Simulation summary

* alpha-CsHF2: r2SCAN meta-GGA gap slope with pressure 72.3 meV/GPa, calculated gap slope with log volume -1.66 eV, calculated least direct gap slope with log volume -1.66 eV, hydrostatic bulk modulus 23.0 GPa
* Ba8Y4CuW3O24 in I4/mmm: r2SCAN meta-GGA gap slope with pressure -64.7 meV/GPa, calculated gap slope with log volume 8.72 eV, hydrostatic bulk modulus 135 GPa
* Ca2Mn(AsO4)2·2H2O in P2_1/c: r2SCAN+U gap slope with pressure 4.9 meV/GPa, calculated gap slope with log volume -0.37 eV, calculated least direct gap slope with log volume -0.41 eV, log moment slope with log volume 0.01, hydrostatic bulk modulus 76.1 GPa
* Nb2RuPtSn2 in I-42d: r2SCAN meta-GGA gap slope with pressure 0.7 meV/GPa, calculated gap slope with log volume -0.13 eV, calculated least direct gap slope with log volume 0.15 eV, hydrostatic bulk modulus 172 GPa
* HfRuTe in F-43m: r2SCAN meta-GGA gap slope with pressure 50.1 meV/GPa, calculated gap slope with log volume -7.86 eV, calculated least direct gap slope with log volume -7.86 eV, hydrostatic bulk modulus 157 GPa
* KSn2Br5 in I4/mcm: r2SCAN+rVV10 gap slope with pressure -84.0 meV/GPa, calculated gap slope with log volume 1.38 eV, calculated least direct gap slope with log volume 2.75 eV, hydrostatic bulk modulus 16.4 GPa
* Ca4GeN4 in P2_1/c: r2SCAN meta-GGA gap slope with pressure 24.2 meV/GPa, calculated gap slope with log volume -2.18 eV, calculated least direct gap slope with log volume -2.18 eV, hydrostatic bulk modulus 90.2 GPa
* La2MgS4 in Pnma: r2SCAN+rVV10 gap slope with pressure -11.1 meV/GPa, calculated gap slope with log volume 0.61 eV, calculated least direct gap slope with log volume 0.67 eV, hydrostatic bulk modulus 55.4 GPa
* Mg7(HPO4)4(PO4)2 in P-1: r2SCAN meta-GGA gap slope with pressure 57.8 meV/GPa, calculated gap slope with log volume -6.07 eV, calculated least direct gap slope with log volume -6.55 eV, hydrostatic bulk modulus 105 GPa
* MgCdO2 in Cm: r2SCAN meta-GGA gap slope with pressure 13.3 meV/GPa, calculated gap slope with log volume -1.51 eV, calculated least direct gap slope with log volume -1.51 eV, hydrostatic bulk modulus 113 GPa
* ordered Ba0.8Sr0.2SnO3 in P4/mmm: r2SCAN meta-GGA gap slope with pressure 80.3 meV/GPa, calculated gap slope with log volume -12.8 eV, hydrostatic bulk modulus 160 GPa
* MgFe(SeO4)2 in I-4m2: r2SCAN+U gap slope with pressure -24.9 meV/GPa, calculated gap slope with log volume 2.14 eV, calculated least direct gap slope with log volume 1.87 eV, log moment slope with log volume 0.02, hydrostatic bulk modulus 85.8 GPa
* Ruddlesden–Popper antiperovskite Li7O2Br3: r2SCAN meta-GGA gap slope with pressure 154 meV/GPa, calculated gap slope with log volume -5.93 eV, hydrostatic bulk modulus 38.6 GPa
* Ba2GeO2Te2 in P2_1/m: r2SCAN+rVV10 gap slope with pressure -109 meV/GPa, calculated gap slope with log volume 4.39 eV, calculated least direct gap slope with log volume 4.34 eV, hydrostatic bulk modulus 40.2 GPa
* GeSeS in Pmm2: r2SCAN+rVV10 gap slope with pressure -63.5 meV/GPa, calculated gap slope with log volume 1.43 eV, calculated least direct gap slope with log volume 1.43 eV, hydrostatic bulk modulus 22.5 GPa
* Li2RuF6 in P42/mnm: r2SCAN meta-GGA gap slope with pressure -4.9 meV/GPa, calculated gap slope with log volume 0.28 eV, calculated least direct gap slope with log volume 0.13 eV, log moment slope with log volume 0.03, hydrostatic bulk modulus 56.3 GPa
* ordered BaSe0.5S0.5 in Pmmn: r2SCAN+rVV10 gap slope with pressure -40.8 meV/GPa, calculated gap slope with log volume 1.78 eV, calculated least direct gap slope with log volume 1.78 eV, hydrostatic bulk modulus 43.5 GPa
* ordered InSe0.5S0.5 in R3m: r2SCAN+rVV10 gap slope with pressure -146 meV/GPa, calculated gap slope with log volume 5.00 eV, calculated least direct gap slope with log volume 2.36 eV, hydrostatic bulk modulus 34.1 GPa
* (NH4)2B12H12 in Fm-3: r2SCAN+rVV10 gap slope with pressure 121 meV/GPa, calculated gap slope with log volume -1.80 eV, calculated least direct gap slope with log volume -2.67 eV, hydrostatic bulk modulus 14.9 GPa
* Zn2TeSe in R3m: r2SCAN+rVV10 gap slope with pressure 36.7 meV/GPa, calculated gap slope with log volume -2.15 eV, calculated least direct gap slope with log volume -2.15 eV, hydrostatic bulk modulus 58.5 GPa; vs measured: ZnSe0.5Te0.5 (alloy, F-43m): pressure slope of the gap = 76 meV/GPa
* Ba2MgSnS5 in Cmc2_1: r2SCAN+rVV10 gap slope with pressure -8.6 meV/GPa, calculated gap slope with log volume 0.35 eV, calculated least direct gap slope with log volume 0.35 eV, hydrostatic bulk modulus 40.6 GPa
* Rb2SnI2Br4 in I4/m: r2SCAN+rVV10 gap slope with pressure -103 meV/GPa, calculated gap slope with log volume 1.48 eV, calculated least direct gap slope with log volume 1.48 eV, hydrostatic bulk modulus 14.5 GPa
* AgRhGeS4 in Imma: r2SCAN meta-GGA gap slope with pressure 11.6 meV/GPa, calculated gap slope with log volume -1.12 eV, calculated least direct gap slope with log volume -1.61 eV, hydrostatic bulk modulus 95.8 GPa
* C16H24Cl4CuN2 in C2: r2SCAN+rVV10 gap slope with pressure -30.4 meV/GPa, calculated gap slope with log volume 0.32 eV, calculated least direct gap slope with log volume 1.38 eV, hydrostatic bulk modulus 10.5 GPa
* C7H8ClN3O4 in Cc: r2SCAN+rVV10 gap slope with pressure -105 meV/GPa, calculated gap slope with log volume 1.47 eV, calculated least direct gap slope with log volume 1.47 eV, hydrostatic bulk modulus 14.0 GPa
* CF4 in C2/c: r2SCAN+rVV10 gap slope with pressure 253 meV/GPa, calculated gap slope with log volume -2.51 eV, calculated least direct gap slope with log volume -2.63 eV, hydrostatic bulk modulus 9.9 GPa
* NaLiZn3O4 in Cm: r2SCAN meta-GGA gap slope with pressure 28.9 meV/GPa, calculated gap slope with log volume -2.73 eV, calculated least direct gap slope with log volume -2.73 eV, hydrostatic bulk modulus 94.4 GPa
* Sr4SbPO in I4mm: r2SCAN+rVV10 gap slope with pressure -28.9 meV/GPa, calculated gap slope with log volume 1.38 eV, calculated least direct gap slope with log volume 1.52 eV, hydrostatic bulk modulus 47.9 GPa
* Sr2CrTaO6 in I4/m: r2SCAN+U gap slope with pressure -16.9 meV/GPa, calculated gap slope with log volume 3.05 eV, calculated least direct gap slope with log volume 2.58 eV, log moment slope with log volume 0.19, hydrostatic bulk modulus 181 GPa
* CuSeO4 in C2/c: r2SCAN meta-GGA gap slope with pressure -15.7 meV/GPa, calculated gap slope with log volume 0.34 eV, calculated least direct gap slope with log volume -0.45 eV, log moment slope with log volume 0.04, hydrostatic bulk modulus 21.5 GPa
* RbPO3 in P21/c: r2SCAN meta-GGA gap slope with pressure 160 meV/GPa, calculated gap slope with log volume -4.56 eV, calculated least direct gap slope with log volume -4.60 eV, hydrostatic bulk modulus 28.5 GPa
* C7H7ClN2 in Cc: r2SCAN+rVV10 gap slope with pressure -62.6 meV/GPa, calculated gap slope with log volume 1.01 eV, calculated least direct gap slope with log volume 0.46 eV, hydrostatic bulk modulus 16.1 GPa